First-principles data

crystal	method	remark	result
43.9Al2O3·48.9SiO2·7.2TiO2 glass	r²SCAN	a learned potential made the glass	form. energy -3.038 eV atom⁻¹
75HfO2·8.7Sc2O3·16.3TiO2 glass	r2SCAN with HSE06's shift	a learned potential made the glass	calculated Tauc bandgap Eg 4.44 eV; n (λ = 633 nm) 2.122
amorphous Ti57Zr23Pb20 oxide	r2SCAN with HSE06's shift	a learned potential made the glass	calculated Tauc bandgap Eg 3.84 eV; n (λ = 633 nm) 2.334
amorphous Ga29Sb18Se29S24	r²SCAN	a learned potential made the glass	zero-frequency dielectric constant 16.3
43.4Al2O3·45TiO2·11.6Sc2O3 glass	r2SCAN+rVV10	a learned potential made the glass	mass per unit volume 3.506 g/cm³; E-modulus 141 GPa; mean number of nearest neighbours around a cation 5.07; bond length averaged over all bonds 1.900 Å; energy of formation from the elements -3.33 eV atom⁻¹
52ZnO·24MgO·24SnO2 glass	r2SCAN with HSE06's shift	a learned potential made the glass	n (λ = 633 nm) 1.989
Ge11As42Se47 glass	HSE06	a learned potential made the glass	calculated Eg (without band tails) 2.09 eV
Si0.71Zr0.24Y0.05O0.556N0.946 glass	r2SCAN with HSE06's shift	a learned potential made the glass	calculated Tauc bandgap Eg 3.66 eV; n (λ = 633 nm) 2.074
85.7SiO2·14.3P2O5 glass	r²SCAN	a learned potential made the glass	zero-frequency dielectric constant 3.99
Sb45S55 glass	r2SCAN with HSE06's shift	a learned potential made the glass	n (λ = 1550 nm) 3.033
38.5Ta2O5·46.2BaO·15.4Al2O3 glass	r2SCAN+rVV10	a learned potential made the glass	mass per unit volume 6.335 g/cm³; E-modulus 69.0 GPa; mean number of nearest neighbours around a cation 6.04; bond length averaged over all bonds 2.274 Å; energy of formation from the elements -3.20 eV atom⁻¹
Ge7As8Sb12S73 glass	r2SCAN with HSE06's shift	a learned potential made the glass; this method failed a lab check: Tauc gap, between like materials	calculated Tauc bandgap Eg 2.15 eV
Si0.66Al0.22Ca0.12O0.848N0.614 glass	r2SCAN+rVV10	a learned potential made the glass	mass per unit volume 2.852 g/cm³; E-modulus 138 GPa; mean number of nearest neighbours around a cation 4.34; bond length averaged over all bonds 1.858 Å; energy of formation from the elements -2.22 eV atom⁻¹
La0.39Hf0.33Zr0.28O0.847N0.639 glass	r²SCAN	a learned potential made the glass	zero-frequency dielectric constant 26.1
amorphous Ge40Si21Se39	r2SCAN+rVV10	a learned potential made the glass	mass per unit volume 4.258 g/cm³; E-modulus 43.4 GPa; average coordination number 3.22; bond length averaged over all bonds 2.413 Å; energy of formation from the elements -0.0884 eV atom⁻¹
Si0.54Ca0.2Sr0.16B0.1O1.004N0.391 glass	r2SCAN with HSE06's shift	a learned potential made the glass	calculated Tauc bandgap Eg 5.46 eV; n (λ = 633 nm) 1.720
66SiO2·34ZnO glass	r²SCAN	a learned potential made the glass	zero-frequency dielectric constant 5.93
84.8HfO2·10.5SrO·4.7Y2O3 glass	r2SCAN+rVV10	a learned potential made the glass	mass per unit volume 8.342 g/cm³; E-modulus 124 GPa; mean number of nearest neighbours around a cation 6.33; bond length averaged over all bonds 2.178 Å; energy of formation from the elements -3.71 eV atom⁻¹
Si0.82Al0.18O0.916N0.663 glass	r2SCAN+rVV10	a learned potential made the glass	mass per unit volume 2.706 g/cm³; E-modulus 144 GPa; mean number of nearest neighbours around a cation 4.00; bond length averaged over all bonds 1.707 Å; energy of formation from the elements -2.11 eV atom⁻¹
amorphous Ag22Sb6Se72	r2SCAN+rVV10	a learned potential made the glass	mass per unit volume 5.656 g/cm³; E-modulus 24.0 GPa; average coordination number 3.34; bond length averaged over all bonds 2.615 Å; energy of formation from the elements 0.0152 eV atom⁻¹
Al0.37Hf0.35Zr0.28O1.507N0.205 glass	r²SCAN	a learned potential made the glass	zero-frequency dielectric constant 16.6
Zr0.56Hf0.44O0.8N0.8 glass	r2SCAN+rVV10	a learned potential made the glass	mass per unit volume 7.461 g/cm³; E-modulus 151 GPa; mean number of nearest neighbours around a cation 5.86; bond length averaged over all bonds 2.144 Å; energy of formation from the elements -2.64 eV atom⁻¹
As39Te13Se48 glass	r2SCAN+rVV10	a learned potential made the glass	mass per unit volume 4.661 g/cm³; E-modulus 15.8 GPa; average coordination number 2.40; bond length averaged over all bonds 2.479 Å; energy of formation from the elements -0.00265 eV atom⁻¹
46ZnO·29GeO2·25SnO2 glass	r2SCAN+rVV10	a learned potential made the glass	mass per unit volume 5.584 g/cm³; E-modulus 101 GPa; mean number of nearest neighbours around a cation 4.78; bond length averaged over all bonds 1.960 Å; energy of formation from the elements -1.69 eV atom⁻¹